| Crystal | Symmetry | Case | Functional | Remark | Result |
|---|---|---|---|---|---|
| cleavage of Si2H6* into SiH3SiH2* + H* on a TaSi2(10-12) slab terminated by Si and pre-covered by 7.9 CH3 per nm² | - | 1.53 nm² cell | rev-vdW-DF2 | this method missed its lab check on clean surfaces' barriers; the layer has a lower arrangement that the search missed; the layer rearranges into a higher form than its reference, and a lower one may exist; the barrier may be too low, as DFT didn't follow the whole path; it binds differently on the clean surface; the clean surface's value is doubtful | energy of the transition state less that on the clean surface, both relative to the gas 1.07 eV |
| amorphous In-Ga mixed oxide with a molar In-to-Ga ratio of 1:5 | - | O atom (bonded to 3 Ga at 1.82 to 2.12 Å), defect-free, quenched sample 3 | LAK on r2SCAN geometries | such values missed their lab check; a learned potential made the glass; the sign means little, as η is near 1 | quadrupole coupling C_Q of ¹⁷O 4.89 MHz |
| zinc-blende SiGe | F-43m | Se on Si's site, an ordered alloy, charge +1, spin 1/2, about Td symmetry, nucleus: Ge with 3 Si at 2.38 to 2.39 Å and 1 Se at 2.60 Å, with the most spin, mean of 4 alike | hybrid DFT (HSE06) | - | net spin on the atom (in its Voronoi cell) 0.126 electrons; net s spin on the atom (in its PAW sphere) 0.005 electrons; net p spin on the atom (in its PAW sphere) 0.061 electrons |
| Al7N8Sc | Cm, monoclinic | Ce replacing Al (Ce_Al), an ordered alloy, on the 2a site with 4 N neighbours at a mean 1.91 Å | DD-RSH-CAM | this charge state isn't settled | distance from the Ce atom to its nearest neighbour, N (charge +2) 2.08 Å; displacement of the Ce atom from the lattice site (charge +2) 0.15 Å; distance from the Ce atom to its nearest neighbour, N (charge +1) 2.12 Å; displacement of the Ce atom from the lattice site (charge +1) 0.04 Å; distance from the Ce atom to its nearest neighbour, N (charge 0) 2.23 Å; displacement of the Ce atom from the lattice site (charge 0) 0.03 Å |
| amorphous indium gallium zinc oxide with an atomic ratio of In:Ga:Zn = 10:1:1 | - | O atom (bonded to 3 In and 1 Zn; 2.41 Å from the defect) at an O vacancy with one H 2.3 Å away (charge -1; as H on metal; the missing O was bonded to 3 In; the metals nearest to the vacant site are In at 1.5 Å, In at 1.9 Å, In at 2.3 Å, In at 3.1 Å and In at 3.5 Å) | DFT (r2SCAN) | such values missed their lab check; a learned potential made the glass; it may ionize in a larger cell; metals trap two of the electrons, and in HSE06 such forms are almost never as stable as charge +1 | quadrupole coupling C_Q of ¹⁷O -1.59 MHz; field-gradient asymmetry η 0.45 |
| Na atom inserted into amorphous Mo2C | - | relaxed from the largest voids, mean over sites | PBEsol on r2SCAN geometries | not checked against measurements; a learned potential made the glass | solution energy (against bulk Na) 3.01 eV |
| (110) CuCl surface | - | ligand transfer Cl* + Hhfac → hfac* + HCl, which hands hfac to a top Cu atom (originally bonded to 3 Cl), 1.60 nm² cell | r2SCAN+rVV10 | not checked against measurements; the product has a lower form; the whole slab distorted, so it may not be the real surface | reaction energy (from the separated reactants to the separated products) 1.03 eV |
| 4H-SiC | P63mc | As on Si's site next to interstitial H, on the quasi-cubic site of Si, net spin 0 μB at charge +2 and 1 μB at charge +1, in a metastable form at charge +2 | hybrid DFT (HSE06) | one charge is never the lowest (negative U); the pair isn't bound at some charges; one vibration describes it poorly; from an extrapolated curve; such values missed their lab check | Huang Rhys factor (charge +1, from the geometry of charge +2) 18 |